{"formula": "F₅SrY", "sg": "C2/c, #15", "case": "Y on the Sr site, in the growth that favours it most", "xc": "r2SCAN with HSE06 band edges", "formation energy at the VBM for charge state +1 [eV]": -6.81, "formation energy at the VBM for charge state 0 [eV]": 1.43, "formation energy at the VBM for charge state -1 [eV]": 10.13, "formation energy at the VBM for charge state -2 [eV]": 19.16, "formation energy at the VBM for charge state -3 [eV]": 28.78}
{"formula": "Er₃K₄O₈Sc", "sg": "R3̄m, #166", "case": "Cr substitutional on Sc, in the growth that favours it most", "xc": "r2SCAN with HSE06 band edges", "formation energy with the Fermi level at midgap [eV]": 0.63}
{"formula": "SSeW", "sg": "P3̄m1, #164", "xc": "r2SCAN+rVV10", "centre-to-centre layer separation in the crystal [Å]": 6.41, "shortest interlayer contact [Å]": 3.62}
{"formula": "NbVO4", "sg": "C2/m", "case": "(110) surface, ending in O over O and V", "xc": "r2SCAN+U", "γ_surf [J/m2]": 0.92}
{"formula": "O₅PdSe₂", "sg": "C2/c, #15", "case": "Pd vacancy defect, in equilibrium with the phases into which the crystal would decompose", "xc": "r2SCAN+rVV10 with HSE06 band edges", "formation energy at the VBM for charge state +2 [eV]": 2.81, "formation energy at the VBM for charge state +1 [eV]": 3.24, "formation energy at the VBM for charge state 0 [eV]": 3.81, "formation energy at the VBM for charge state -2 [eV]": 5.01}
{"formula": "2H-AlN", "case": "Zr substitutional on Al neighboring a C substitutional on N", "xc": "HSE06 hybrid DFT", "remark": "C_N–Zr_Al(+4) may not be converged", "(+4/+3) level relative to the valence band maximum [eV]": 0.01, "(+4/+3) level's depth below the conduction band minimum [eV]": 5.58}
{"formula": "BaSe₂", "sg": "C2/c, #15", "case": "N substitutional on Se", "xc": "r2SCAN+rVV10 with HSE06 band edges", "luminescence band width at room temperature for capture of a hole by the defect with charge -1 [eV]": 0.39}
{"formula": "PuRuB2", "sg": "Pnma", "case": "(100) surface, ending in Ru over 2 B", "xc": "r2SCAN meta-GGA", "Ru surface-atom displacement along the outward normal, referenced to the slab center [Å]": -0.20}
{"formula": "HgMg₃Se₄", "sg": "Pmn2₁, #31", "case": "Se on the Hg site, in the growth that favours it most", "xc": "r2SCAN+rVV10 with HSE06 band edges", "formation energy with the Fermi level at midgap [eV]": 1.62}
{"formula": "HfO₄Zr", "sg": "Pc, #7", "case": "Sr substitutional on Hf neighboring a Sc substitutional on Hf, an ordered alloy", "xc": "r2SCAN meta-GGA", "acceptor ionization energy (0/-1) [eV]": 0.22, "(-1/-3) level relative to the valence band maximum [eV]": 0.77}
{"formula": "CuOSbSe(1 1 0)", "sg": "Aem2, #39", "case": "Sb-terminated, with Se beneath", "xc": "r2SCAN meta-GGA", "calculated electronic band gap of the surface [eV]": 0.82}
{"formula": "luzonite-type AlAs₄Ga₃(1 1 0)", "case": "Ga₂As₂-terminated, with GaAlAs₂ beneath and, on the other side, GaAlAs₂-terminated, with Ga₂As₂ beneath", "xc": "r2SCAN meta-GGA", "averaged surface energy E_surf [J/m2]": 0.75, "average isotropic surface stress (positive = tensile) [N/m]": 0.5}
{"formula": "BeSe₂Zn", "sg": "I4̄2d, #122", "case": "Zn vacancy defect", "xc": "r2SCAN with HSE06 band edges", "photoluminescence linewidth at room temperature for recombination of a conduction-band electron with the defect in charge state -1 [eV]": 0.36}
{"formula": "CuAlBr4", "sg": "P-42c", "case": "Mg on Al's site, in equilibrium with the phases into which the crystal would decompose", "xc": "r2SCAN+rVV10 with HSE06 band edges", "remark": "further charges may be stable", "formation energy with the Fermi level at midgap [eV]": 0.37}
{"formula": "S₃Sc₂(1 0 3)", "sg": "Fddd, #70", "case": "S3Sc2-terminated, with S3Sc2 beneath, from the bulk band edges", "xc": "r2SCAN meta-GGA", "CBM depth below vacuum [eV]": 4.44}
{"formula": "β-Al₂Ca₃N₄", "case": "Mg substitutional on Al", "xc": "r2SCAN with HSE06 band edges", "remark": "further charges may be stable", "photoluminescence linewidth at room temperature for recombination of a conduction-band electron with the defect in charge state 0 [eV]": 0.50}
{"formula": "C₇H₁₀N₂", "sg": "P2₁/c, #14", "case": "C vacancy defect, site 4e at 0.24 0.66 0.52", "xc": "HSE06 hybrid DFT", "remark": "further charges may be stable; From another starting structure this defect rearranged the whole cell, so a lower form exists, its energies are upper limits, and its levels may be wrong", "(+1/0) level relative to the valence band maximum [eV]": 0.28, "donor ionization energy (+1/0) [eV]": 4.03}
{"formula": "Ca₂SnSrTe₄(1 0 1̄)", "sg": "P2/m, #10", "case": "SrCaTe₂-terminated, with CaSnTe₂ beneath, from the bulk band edges", "xc": "HSE06 hybrid DFT", "CBM depth below vacuum [eV]": 2.07}
{"formula": "HfO2", "sg": "Pca21", "case": "F on O's site next to Y on Hf's site", "xc": "r2SCAN meta-GGA", "minimum energy found with respect to the nearest pair for charge 0 and defect–defect distance 3.26 Å [eV]": 0.29, "minimum energy found with respect to the nearest pair for charge 0 and defect–defect distance 3.52 Å [eV]": 0.25, "minimum energy found with respect to the nearest pair for charge 0 and defect–defect distance 4.02 Å [eV]": 0.25, "minimum energy found with respect to the nearest pair for charge 0 and defect–defect distance 4.34 Å [eV]": 0.17, "minimum energy found with respect to the nearest pair for charge 0 and defect–defect distance 4.46 Å [eV]": 0.23, "minimum energy found with respect to the nearest pair for charge 0 and defect–defect distance 4.75 Å [eV]": 0.24}
{"formula": "InPS4", "sg": "I-4", "case": "(001) surface, ending in half a plane of In over 2 S", "xc": "r2SCAN meta-GGA", "γ_surf [J/m2]": 0.48}
{"formula": "Al₃Ti₂V(0 1 0)", "sg": "Cmmm, #65", "case": "TiAl-terminated, with VAl beneath", "xc": "r2SCAN meta-GGA", "γ_surf [J/m2]": 1.71}
{"formula": "AsRh₂SbTi₂", "sg": "Pm, #6", "case": "Ge substitutional on As, site 1a at 0.25 0 0.24", "xc": "HSE06 hybrid DFT", "acceptor ionization energy (0/-1) [eV]": 0.02, "(0/-1) level's depth below the conduction band minimum [eV]": 1.48}
{"formula": "CdInPS", "sg": "R3m", "case": "F on S's site, in the growth that favours it most", "xc": "r2SCAN+rVV10 with HSE06 band edges", "formation energy with the Fermi level at midgap [eV]": 0.78}
{"formula": "BiIn(0 0 1)", "sg": "P4/nmm, #129", "case": "Bi-terminated, with 2 In beneath", "xc": "r2SCAN+rVV10", "work function [eV]": 4.46}
{"formula": "BaMo₃Se₃", "sg": "P6₃/m, #176", "case": "neutral Se vacancy defect, Se-rich", "xc": "r2SCAN meta-GGA", "formation energy of the unrelaxed defect [eV]": 3.68, "change in net magnetisation [μ_B]": 0.0}
{"formula": "AsInS₃", "sg": "Pnma, #62", "case": "Se substitutional on As", "xc": "r2SCAN+rVV10 with HSE06 band edges", "zero-phonon line (ZPL) for electron capture at q = +1 [eV]": 0.92, "Franck–Condon shift for electron capture at charge +1 [eV]": 0.92, "average phonon energy for electron capture in charge state +1 [meV]": 14, "lower bound on the Huang–Rhys factor S for electron capture in charge state +1": 63.5, "classical electron capture barrier ΔE_b (initial charge +1) [eV]": 0.00}
{"formula": "AgBaFSe(1 0 1)", "sg": "P4/nmm, #129", "case": "Ba-terminated, with AgF beneath", "xc": "r2SCAN meta-GGA", "γ_surf [J/m2]": 0.60}
{"formula": "NaP15", "sg": "P-1", "xc": "r2SCAN+rVV10 with HSE06 band edges", "n-type pinning energy below the conduction band minimum [eV]": 0.07}
{"formula": "Ni₃Si₀.₂₅Fe₀.₇₅", "sg": "Pm3̄m, #221", "case": "statistically disordered mixed crystal", "xc": "r2SCAN meta-GGA", "volume [Å^3/atom]": 10.8}
{"formula": "BaMn₂Sn₂(1 0 1)", "sg": "I4/mmm, #139", "case": "Sn-terminated, with Mn beneath", "xc": "r2SCAN meta-GGA", "on-site magnetic moment μ of the outermost Mn atoms [μ_B]": 4.04}
{"formula": "In₂Se₄Sr", "sg": "Fddd, #70", "case": "Sr on the In site, site 32h at 0.09 0.0 0.95", "xc": "r2SCAN+rVV10 with HSE06 band edges", "remark": "further charges may be stable", "number of unpaired electrons per defect of charge 0": 1, "number of unpaired electrons per defect of charge -1": 0.00}
{"formula": "orthorhombic La₂O₅Ti", "case": "Cl substitutional on O, site 4c at 0.26 0.25 0.38, in the growth that favours it most", "xc": "r2SCAN with HSE06 band edges", "formation energy with the Fermi level at midgap [eV]": 0.18}